Simulation summary

r2SCAN+rVV10 shifted to the HSE06 gap run on RaMn2Sb2 (space group I4/mmm) finished: calculated absorption onset energy minus bandgap = 0.34 eV, direct absorption edge (α = 10 μm⁻¹) = 1.71 eV, coefficient of direct absorption for 589 nm light = 16 per μm, ideal solar cell efficiency for a 0.5 μm thick absorber with direct absorption only = 21.1 %
r2SCAN with spin–orbit coupling run on Rb3I2Br (space group P-3m1) finished: spin-splitting energy ΔE (VB) = 0.00 meV, valence-band spin-splitting coefficient α = 0.00 eV Å, energy separation of the spin-split conduction bands = 0.00 meV, spin-splitting coefficient αCB = 0.00 eV Å
r2SCAN run on Sr2NiPt4Ge3 (strontium nickel platinum germanide) (space group P-4m2, no. 115) finished: mean net atomic charge of Sr from Bader analysis = 1.43 e, mean net atomic charge of Ni from Bader analysis = 0.16 e, mean net atomic charge of Pt from Bader analysis = -1.00 e, mean net atomic charge of Ge from Bader analysis = 0.33 e
r2SCAN run on CrN (chromium nitride) (space group I4/m, no. 87) finished: nearest-neighbour bond length d(Cr–N) = 1.87 angstrom